Simulation summary

When an O atom (bonded to 1 In, 2 Ga and 1 Zn; 2.86 Å from the defect) at interstitial H (charge -1; as H on metal; nearest metals In at 1.8 Å, Zn at 2.7 Å, Zn at 2.7 Å, Ga at 2.9 Å and Ga at 3.3 Å) in reduced-density amorphous InGaZnO4 (ρ = 5.24 g cm⁻³) is calculated with DFT (r2SCAN) (remark: such values missed their lab check; a learned potential made the glass; usually not the lowest form at this charge), the quadrupole coupling C_Q of ¹⁷O is 3.88 MHz and the field-gradient asymmetry η is 0.65.
We ran B2GP-PLYP-D3(BJ)//ωB97X-D3(BJ) on the gas-phase dissociative ionization e⁻ + SbH2Et → SbH2⁺ + C2H5 + 2 e⁻ (remark: not checked against measurements) and found that its thermochemical threshold energy at 0 K is 10.82 eV.
We ran r²SCAN-D4//ωB97X-D3(BJ) on gaseous GaO (name: gallium monoxide) (remark: this method's mean absolute error is over its lab check's limit) and found that its adiabatic electron affinity is 2.44 eV.
When an O atom (bonded to 1 Ga and 2 Zn; 3.18 Å from the defect) at an O vacancy (charge 0; the missing O was bonded to 1 In, 1 Ga and 2 Zn; nearest metals Zn at 1.6 Å, In at 1.9 Å, Zn at 2.3 Å, Ga at 2.5 Å and Zn at 3.2 Å) in amorphous InGaZnO_x (In/Ga/Zn molar ratio 1/1/2) is calculated with DFT (r2SCAN) (remark: not checked against measurements; a learned potential made the glass; it may ionize in a larger cell; includes a lasting rearrangement of the glass; with the core hole its sign may differ), the initial-state O 1s binding-energy shift (relative to its element's mean in the defect-free film) is -0.83 eV and the initial-state O 1s binding-energy shift (relative to the same atom without the defect) is -0.15 eV.
We ran hybrid DFT (HSE06) on sulfur diffusing interstitially in monoclinic Ga2O3 (path: the lowest for long-range travel along one line, charge +2) (remark: a rival form or path lies close; not checked against measurements) and found that its lowest principal value of the saddle's elastic dipole less the ground state's orientation average (positive if it expands the crystal) is -14.7 eV, its middle principal value of the saddle's elastic dipole less the ground state's orientation average (positive if it expands the crystal) is -1.7 eV and its highest principal value of the saddle's elastic dipole less the ground state's orientation average (positive if it expands the crystal) is 3.8 eV.
We ran ωB97M-V//PBE0-D3(BJ) on the gas-phase reaction [Al(NEt2)3]2 → 2 Al(NEt2)3 (remark: not checked against measurements) and found that its dissociation enthalpy at 298 K is 199.4 kJ/mol, its Gibbs energy of reaction at 298 K and 1 bar is 117 kJ/mol, its Gibbs energy of reaction at 500 K and 1 bar is 65 kJ/mol and its Gibbs energy of reaction at 700 K and 1 bar is 16 kJ/mol.
We ran hybrid DFT (HSE06) on the tetragonal polymorph of ZrO2 (P42/nmc) with titanium replacing 3.12% of the host cations (stress-free, one quasi-random Zr31TiO64 cell) (remark: not checked against measurements) and found that its computed band gap (counting any defect levels) is 5.30 eV.
We ran DFT (PBEsol) on the band of the bend of CH bonded to two C and Hf (mixed with the C-C stretch of CH bonded to two C and Hf; the highest in wavenumber of 6 such; 2 modes per cell) at the reacting site after the step O-H* + O-Hf(C5H5)(NMe2)2* → (O)2Hf(C5H5)(NMe2)* + HNMe2 (earlier: HfCp(NMe2)3 binds at O-H and loses NMe2 as HNMe2) on OH-terminated amorphous SiO2 (4.1 OH nm⁻²) (1.5 nm² cell) (remark: not checked against measurements; one small patch, and a learned potential made the glass; the product may have lower forms; rough, from few k-points) and found that its infrared intensity (per cell, summed over both in-plane directions) is 12 km/mol.
When the capture of a free electron by vapor-phase RuF(NH2) with dissociation to RuF⁻ + NH2 is calculated with PBE0-D3(BJ)//ωB97X-D3(BJ) (remark: not checked against measurements), the thermochemical threshold energy at 0 K is 2.12 eV.
When MoPt2-type WPt2 (r2SCAN structure, axes a < b < c) is calculated with hybrid DFT (HSE06), the ballistic conductance per area (across the (111) plane) is 0.983 ×10¹⁵ S/m².
We ran ωB97M-V//ωB97X-D3(BJ) on gaseous RhF6 (name: rhodium hexafluoride) and found that its Rh 4d share of the extra electron's orbital in the relaxed anion is 52 %, its F 2p share of the extra electron's orbital in the relaxed anion is 46 % and its root-mean-square radius of the extra electron's orbital in the relaxed anion is 1.4 Å.
We ran HSE06 ΔSCF on r²SCAN geometries on interstitial O in wurtzite ZnO in P63mc (charge 0, atom: O with 1 O at 1.47 Å and 2 Zn at 1.94 Å, part of the defect) (remark: such values missed their lab check) and found that its core-level O 1s binding-energy shift (relative to the perfect crystal) is 1.43 eV.